{"formula": "orthorhombic Y2Ru", "sg": "Pnma, #62", "xc": "r2SCAN", "root-mean-square Fermi velocity [10⁵ m/s]": 2.68}
{"formula": "hexagonal ThCo2Ir3", "sg": "P6/mmm, #191", "xc": "r2SCAN", "root-mean-square Fermi velocity [10⁵ m/s]": 2.54, "excess of the majority spin's squared plasma frequency over the minority's [eV²]": 0.0}
{"formula": "orthorhombic Pd2B", "sg": "Pnnm, #58", "xc": "r2SCAN", "root-mean-square Fermi velocity [10⁵ m/s]": 8.06, "ratio of the middle to the lowest plasma frequency": 1.4}
{"formula": "rhombohedral ScNb2C2", "sg": "R-3m, #166", "xc": "r2SCAN", "root-mean-square Fermi velocity [10⁵ m/s]": 3.74}
{"formula": "tetragonal SrIrN", "sg": "P4/mmm, #123", "xc": "r2SCAN", "root-mean-square Fermi velocity [10⁵ m/s]": 10.11, "ratio of the highest to the middle plasma frequency in r2SCAN": 6.2}
{"formula": "NiBi6Br", "sg": "Cm", "xc": "r2SCAN+rVV10", "root-mean-square Fermi velocity [10⁵ m/s]": 4.88, "lowest plasma frequency of any direction [eV]": 0.94, "resistivity times mean free path [10⁻¹⁶ Ω m²]": 49.4, "resistivity times mean free path, along the best axis [10⁻¹⁶ Ω m²]": 19.7, "resistivity times mean free path, along the worst axis [10⁻¹⁶ Ω m²]": 244.7, "highest plasma frequency [eV]": 3.59}
{"formula": "monoclinic RhSn", "sg": "P21/c, #14", "xc": "r2SCAN", "root-mean-square Fermi velocity [10⁵ m/s]": 3.40}
{"formula": "epsilon-Fe2N", "sg": "P-31m", "xc": "r2SCAN", "root-mean-square Fermi velocity [10⁵ m/s]": 2.47, "excess of the majority spin's squared plasma frequency over the minority's [eV²]": -1.7}
{"formula": "cubic MnFe2Pd", "sg": "Fm-3m, #225", "xc": "r2SCAN", "root-mean-square Fermi velocity [10⁵ m/s]": 4.55, "excess of the majority spin's squared plasma frequency over the minority's [eV²]": 18.5}
{"formula": "orthorhombic NbNiP2", "sg": "Pnma, #62", "xc": "r2SCAN", "root-mean-square Fermi velocity [10⁵ m/s]": 3.65}
{"formula": "tetragonal TaWTe", "sg": "P4/nmm, #129", "xc": "r2SCAN", "root-mean-square Fermi velocity [10⁵ m/s]": 4.82, "difference between the highest and the lowest plasma frequency in r2SCAN [eV]": 2.93}
{"formula": "Nb2CuC MAX phase", "xc": "r2SCAN", "root-mean-square Fermi velocity [10⁵ m/s]": 3.95}